Calculated properties

- GaAl3Sb4 [P-43m]: GW (G₀W₀@r2SCAN) calculated least direct gap 1.52 eV, quasiparticle weight at valence top 0.78, quasiparticle weight at conduction bottom 0.78, calculated band gap with spin-orbit coupling 1.08 eV, calculated least direct gap with spin-orbit coupling 1.31 eV